DFT results

Q: What does rev-vdW-DF2 give for the band of the Si-H stretch of SiH bonded to Ge and two Si (one mode per cell) at the reacting site after the step SiH2Cl2(g) → SiHCl2* + H* (at two bonded surface atoms (bare Ge and bare Ge)) on otherwise H-passivated (110) surface of Si (1.3 nm² per periodic cell) (remark: not checked against measurements; the product may have lower forms)?
A: The surface-normal component of the infrared intensity per cell is 3.3 km/mol.

Task: estimate the DFT-PBEsol result for the band of the bend of OH bonded to Hf (mixed with the torsion of OH bonded to Si; Hf-O stretch of OH bonded to Hf; one mode per cell) at the reacting site after the step Hf-O-H* + HfCl4 → Hf-O-HfCl3* + HCl (earlier: HfCl4 binds at O-H and loses Cl as HCl, then H2O replaces the grafted group's Cl with OH, releasing HCl (three times)) on α-cristobalite SiO2(101) with 4.9 single silanols per nm² (1.6 nm² cell) (remark: not checked against measurements; the product may have lower forms).
Answer: surface-normal component of the infrared intensity per cell 6.7 km/mol